DFT results

r2SCAN + Landauer transport gives interstitial C at the (8 -9 1 5)/(4 -3 -1 -15) asymmetric grain boundary (86°) of hcp Ru (site ranked 71 of 84 from the most stable by a learned potential, 0.97 solute atoms per nm²) (remark: this method missed its lab check on pure metals' clean boundaries) an additional specific resistance due to the solute of 0.033 fΩ m², an AR of 0.847 fΩ m², a mean electron reflectance with the (8 -9 1 5) grain as the incident side of 55.3 %, a mean electron reflectance with the (4 -3 -1 -15) grain as the incident side of 61.0 % and a Landauer–Büttiker conductance per unit area of 0.6866 ×10¹⁵ S/m². rev-vdW-DF2 predicts that the band of the C-H stretch of CH bonded to two C (5 modes per cell) at the reacting site after the step OH* + aniline → NHPh* + H2O on hydroxylated monoclinic HfO2(-111), with 2.3 terminal OH and 2.3 bridging OH per nm² (1.3 nm² cell) (remark: such values missed their lab check in r2SCAN+rVV10; the product may have lower forms) has a harmonic band position averaged over modes with intensities as weights of 3072 1/cm. r2SCAN+rVV10 gives the etch step F2(g) → F (on a further Si and a further Si) + F (on the site's neighbour Si), with the surface's Si-Si parted (the first reaction of F2 near the Si-Si back bond of (*Si)2(*SiH)SiH; biaxially strained by +2%) on (2×1)-reconstructed Si(100) surface with each dimer atom capped by a single H (1.23 nm² cell) a change Δp in the outward component of the cell's electric dipole moment from the starting surface to the final state with products adsorbed of -0.03 e Å. scalar-relativistic r2SCAN gives an isolated pair of neutral Xe and Ta atoms (lowest electronic state found) an E_HOMO at R = 1.5 Å of -3.60 eV, an E_HOMO at R = 1.6 Å of -3.54 eV, an E_HOMO at R = 1.8 Å of -3.44 eV, an E_HOMO at R = 2 Å of -3.35 eV, an E_HOMO at R = 2.2 Å of -3.11 eV and an E_HOMO at R = 2.4 Å of -3.00 eV. DFT-HSE06 predicts that a vacancy of Zn next to a vacancy of Zn in InGaZnO4 (P2/m) (Ga and Zn ordered in rows, charge -1, spin 1/2, about C1 symmetry, nucleus: In with 6 O at 2.08 to 2.27 Å, 4.67 Å from the atom with the most spin) (remark: the isotropic part lacks core polarization) has a ¹¹⁵In isotropic hyperfine constant of -1.35 MHz and a b(¹¹⁵In) (A∥ = a + 2b) of 0.54 MHz. DFT-HSE06 gives Ge_{Si}-O_{i} in α-quartz silica (P3221, no. 154) (charge +2, spin 1, about C1 symmetry, nucleus: O with 1 O at 1.22 Å and 1 Si at 1.93 Å, 1.22 Å from the atom with the most spin) a smallest-magnitude principal value of the ¹⁷O hyperfine tensor of 26.0 MHz, a ¹⁷O principal hyperfine coupling constant (middle by magnitude) of -59.9 MHz, a ¹⁷O HFC principal value Aii (greatest in magnitude) of -91.7 MHz and a core correction A1c to the ¹⁷O Fermi-contact hyperfine coupling of 54.1 MHz. DFT-HSE06 predicts that Ti on In's site in zinc-blende InP (F-43m) (in its lowest form at each charge) has a relaxation volume ΔV_rel of the 0 charge state of -5.4 Å³, a minimum dE_f/dε over defect orientations for biaxial tensile strain in the (001) plane, charge state 0 of 14 meV/%, a (dE_f/dε_∥)_max over orientations, (001) biaxial strain, tension positive, q = 0 of 37 meV/%, a strain derivative of the defect formation energy for uniaxial stress along [110] (tensile strain positive), charge state 0, minimum over defect orientations of 7 meV/% and a strain derivative of the defect formation energy for uniaxial stress along [110] (tensile strain positive), charge state 0, maximum over defect orientations of 18 meV/%. optB88-vdW//rev-vdW-DF2 predicts that N2H4* → NH2NH* + H* on Rh(111) already carrying 2.0 × 10¹⁴ CH2CHCH2/cm² (1.01 nm² cell) (remark: the same calculation in rev-vdW-DF2 missed its lab check on clean surfaces' barriers; any barrier to entering the layer is left out) has an apparent activation energy relative to the gas-phase reactant of -0.45 eV. r2SCAN + Boltzmann transport with a constant mean free path gives Chevrel phase InMo6Se8 (R-3, no. 148) (r2SCAN structure) (remark: not checked against measurements) a relative resistivity change in a transverse magnetic field (orbital effect, averaged over three axes, B times mean free path of 100 T nm) of 2.2 %, a relative resistivity change in a transverse magnetic field (orbital effect, averaged over three axes, B times mean free path of 1000 T nm) of 58 %, a longitudinal orbital magnetoresistance Δρ/ρ at Bℓ = 100 T nm, averaged over three axes of 1.4 % and a longitudinal orbital magnetoresistance Δρ/ρ at Bℓ = 1000 T nm, averaged over three axes of 37 %. r2SCAN+rVV10//rev-vdW-DF2 gives a (0 0 1) slab of Rh2Si (Pnma, no. 62) (outer planes as cut: Si/Rh/Rh/Si at depths of 0.0/0.7/1.5/2.1 Å, axes: 5.5 × 3.9 × 7.4 Å) (remark: not checked against measurements) a γ_surf (at mid-range chemical potentials) of 2.88 J m-2. PBE0-D3(BJ)//ωB97X-D3(BJ) predicts that the gas-phase dissociative electron attachment e⁻ + GeCl2(NMe2)2 → GeCl2(NMe2)⁻ + NMe2 (remark: not checked against measurements) has a thermochemical threshold at 0 K of -0.09 eV. CCSD(T)//PBE0-D3(BJ) gives the gas-phase reaction NbI4 → NbI3 + I (remark: not checked against measurements) a bond dissociation enthalpy at 298 K of 273.2 kJ/mol. HISS gives O vacancy with added H near the amorphous HfO2/amorphous In3GaZn2O8 interface (1.2 Å into the amorphous In3GaZn2O8 from interface 1) (remark: one site in one model; the defect moves or rebonds away from this site; a lower structure may be missing; the passivant doesn't stay bonded at the defect; a nearby site is lower; a lower state of another sort isn't counted; includes a wider rearrangement of the stack; its depth differs with its charge; not checked against measurements) a binding energy of H relative to a free H atom (positive if bound), Fermi level at the VBM of amorphous In3GaZn2O8 of 3.53 eV. transition-state theory on r2SCAN+rVV10 predicts that ethanethiol adsorbed on pristine W(110) (1.13 nm² cell) has an Ea(molecular desorption, 250 °C) in the Arrhenius rate law of 1.92 eV, a log10 A (s⁻¹), molecular desorption, 250 °C of 17.5, a log10 of the first-order rate constant for molecular desorption in s⁻¹ at 150 °C of -5.5, a log10 of the first-order rate constant for molecular desorption in s⁻¹ at 250 °C of -1.1, a log10 of the first-order rate constant for molecular desorption in s⁻¹ at 350 °C of 1.9 and a log10 of the first-order rate constant for molecular desorption in s⁻¹ at 450 °C of 4.0. HSE06-D3(BJ)//r2SCAN+rVV10 predicts that the reaction SiH3CH3(g) → SiH2CH3* + H* (dissociative adsorption) at the two atoms of one dimer (bare Si and bare Si) on Si0.25Ge0.75 (001) surface, 2×1 reconstruction, no adsorbates (2.51 nm² cell) (remark: r2SCAN+rVV10 missed its lab check on barriers; one random arrangement of the alloy) has an Ea (relative to the adsorbed state) of 0.33 eV, a TS energy vs. separated reactants of -0.32 eV, a reverse activation energy of 2.02 eV and an overall activation energy, largest rise from any state to a later one of 0.33 eV. LAK on r2SCAN geometries predicts that a Ga atom (bonded to 6 O; to 5 O without the defect; 3.81 Å from the defect) at an O vacancy holding one H (charge +1; as H on metal; the missing O was bonded to 2 Ga and 1 Zn; nearest metals Ga at 1.8 Å, Zn at 2.0 Å, Ga at 2.5 Å, Zn at 3.1 Å and Ga at 3.3 Å) in non-crystalline Ga-Zn oxide of metal composition Ga:Zn = 2:1 (remark: such values missed their lab check; a learned potential made the glass) has a ⁷¹Ga quadrupole coupling C_Q (eQV_zz/h) of 17.0 MHz.